DFT results

[EAM (force field)] Co2Ni3Pt5Cu6 (P1, #1), P1 order with 41% unlike pairs: total energy with respect to the P1 configuration with 59% unlike-atom pairs = 31.71 meV atom⁻¹